DFT results

1. Si(111) with an overlayer of SiO2 (model 2), model's only Si atom bonded to three O and one H in the amorphous SiO2 in a stack: PBEsol on HSE06 geometries (remark: atoms' shifts narrowly missed their lab check; one small model of the interface; the frozen core made Si's shifts 12% too large in test molecules; includes this model's interface dipole) initial-state Si 2p binding-energy shift (relative to the mean line inside the Si) 0.77 eV
2. SiO2/Si0.75Ge0.25(001) strained to Si, model's only Si atom bonded to three O and one Ge in the Si0.75Ge0.25 in a stack: PBEsol on HSE06 geometries (remark: atoms' shifts narrowly missed their lab check; one small model of the interface; the alloy is an ordered stand-in; the frozen core made Si's shifts 12% too large in test molecules) initial-state Si 2p binding-energy shift (relative to the mean line inside the Si0.75Ge0.25) 1.68 eV